Simulation summary

r2SCAN+rVV10 gives lanthanum diselenide (P4bm) a basal-plane hole effective mass of 0.19 m_0 and a m_h* (∥ c) of 23 m_0. r2SCAN predicts that intermetallic Sc5Mg2RuIr2 (P4/mbm) has a Sc 3d orbital occupancy per atom of 1.9, a mean energy of the filled scandium 3d states measured from the Fermi level of -1.98 eV, a Ru 4d orbital occupancy per atom of 7.6, a mean energy of the filled ruthenium 4d states measured from the Fermi level of -1.98 eV, an Ir 5d orbital occupancy per atom of 8.2 and a mean energy of the filled iridium 5d states measured from the Fermi level of -2.81 eV. r2SCAN+rVV10 gives barium uranium titanium sulfide (Ba2UTiS6) (C2/m) a barium electric field gradient (V_zz) of -3.76 ×10²¹ V/m², an EFG asymmetry (Ba) of 0.65, a magnitude of C_Q(Ba) of 21.5 MHz, a highest-frequency Ba NQR line of 11.5 MHz, a titanium electric field gradient (V_zz) of 3.19 ×10²¹ V/m² and an EFG asymmetry (Ti) of 0.36. r2SCAN gives intermetallic YRuAl4 (Pmma) a calculated band gap of 0.00 eV. r2SCAN predicts that lithium zinc gallium selenide (LiZn2GaSe4) (I-42m) has an energy separation ΔE to the next valence band of 0.00 eV. r2SCAN predicts that RbEuP4O12 (P2_1/c) has a m_h at 3° to [100] of 25 m_0 and a hole effective mass along the b axis of 34 m_0. r2SCAN gives barium palladium indium germanide (Ba2Pd4InGe) (P-3m1) a barium 5d density of states at the Fermi energy per eV per barium atom of 0.45, a palladium 4d density of states at the Fermi energy per eV per palladium atom of 0.26, an indium 5s density of states at the Fermi energy per eV per indium atom of 0.085, an indium 5p density of states at the Fermi energy per eV per indium atom of 0.59, a germanium 4s density of states at the Fermi energy per eV per germanium atom of 0.037 and a germanium 4p density of states at the Fermi energy per eV per germanium atom of 0.75. r2SCAN predicts that intermetallic VFeIrPt (Pmmm) has a Pt 5d orbital occupancy per atom of 8.9 and a mean energy of the filled platinum 5d states measured from the Fermi level of -4.28 eV. r2SCAN predicts that Rh5Pt12Ag (C2/m) has a V/N of 15.0 Å^3/atom. r2SCAN predicts that magnesium manganese palladium antimonide (Mg2MnPd4Sb) (R-3m) has an abs(m_spin) on Mn (SOC) of 4.25 μB. r2SCAN gives Yb2Zn17 (R-3m) a calculated band gap of 0.00 eV. r2SCAN+rVV10 shifted to the HSE06 gap predicts that AcHAt2 (R3m) has an ordinary refractive index at 589 nm of 2.39 and a n_c(589 nm) of 2.42. r2SCAN gives barium hafnium nitride (BaHf2N3) (Immm) a barium electric field gradient (V_zz) of 14.0 ×10²¹ V/m², an EFG asymmetry (Ba) of 0.45, a magnitude of C_Q(Ba) of 80.1 MHz, a highest-frequency Ba NQR line of 41.3 MHz, a hafnium electric field gradient (V_zz) of 6.42 ×10²¹ V/m² and an EFG asymmetry (Hf) of 0.17. r2SCAN gives intermetallic RuIrPdPt (P4mm) an ε″ (interband, 3 eV) of 17 and an ε″ (interband, 5 eV) of 4.8. r2SCAN shifted to the HSE06 gap gives Bi3Ga5O12 (Ia-3d) a long-wavelength index of refraction of 2.18, an ion-clamped dielectric constant of 4.75, a RI at 589 nm of 2.25, a reciprocal dispersive power of 25, a direct absorption edge (α = 1 μm⁻¹) of 4.56 eV and a calculated onset energy in excess of the band gap E_g of 0.15 eV. r2SCAN gives silver selenide (P2_12_12_1) an average net Bader charge per Ag atom of 0.29 e and an average net Bader charge per Se atom of -0.58 e. r2SCAN gives intermetallic LaScAl4 (R-3m) a reflectivity at 450 nm of 56 %, a reflectivity at 550 nm of 60 %, a reflectivity at 633 nm of 61 % and a reflectivity at 650 nm of 61 %. r2SCAN gives intermetallic Mg6AgZn (I4/mmm) a g(E_F) of 0.30 per eV per atom. r2SCAN predicts that Hf3CP2 (P-3m1) has an average net Bader charge per Hf atom of 1.88 e, an average net Bader charge per C atom of -2.18 e and an average net Bader charge per P atom of -1.73 e. r2SCAN+rVV10 predicts that thallium neptunium plutonium sulfide (Tl2NpPuS4) (P2/m) has a Pu 6d orbital occupancy per atom of 2.0, a Pu 5f orbital occupancy per atom of 5.3, a plutonium 5f band centre (filled states only, valence band top at zero) of -1.03 eV, a S 3p orbital occupancy per atom of 4.5 and a sulfur 3p band centre (filled states only, valence band top at zero) of -3.38 eV. r2SCAN gives Hf3Co2In3 (P-62m) a largest sphere-integrated spin magnetic moment of 1.21 μB, a splitting between spin-up and spin-down bands averaged over the top 1 eV of filled states of 0.014 eV, a mean spin splitting ⟨ΔE_s⟩ of the empty bands (lowest 1 eV) of 0.014 eV, a maximum current spin polarization of 0.0 % and an energy of the lowest competing magnetic order relative to the lowest altermagnetic order of 29 meV per magnetic atom. r2SCAN+rVV10 predicts that C12H17NO4S (P21) has a linear pressure coefficient of E_g of 39.6 meV/GPa, a calculated bandgap volume deformation potential α_V of -0.42 eV, a calculated derivative of the smallest direct gap with respect to ln V of -0.67 eV and a bulk modulus B of 10.7 GPa. r2SCAN predicts that Hf4C3S (R-3m) has a plasma frequency of 3.44 eV, a Fermi velocity v_F (rms) of 5.24 ×10⁵ m/s, an electrical resistivity times electron MFP of 24.8 ×10⁻¹⁶ Ω m², a lowest plasma frequency ω_p of 1.91 eV, a maximum plasma frequency of 3.99 eV and a best-axis ρλ of 19.0 ×10⁻¹⁶ Ω m². r2SCAN+rVV10 gives cesium potassium cerium iodide (CsK2CeI8) (P2/m) a d_NN(Ce–I) of 3.02 Å, a minimum I–I interatomic distance of 3.20 Å, a d_NN(K–I) of 3.54 Å and a d_NN(Cs–I) of 3.91 Å.